When Zr₂Pd₂AlSb (No. 122) is calculated with DFT-r2SCAN (remark: doubtful), the directionally averaged hole effective mass (harmonic mean) is 0.914 m0.
When ordered Hg₀.₄Zn₀.₆Te (No. 160) is calculated with PET-OMAD-S (machine-learned potential), the bulk modulus B is 45 GPa.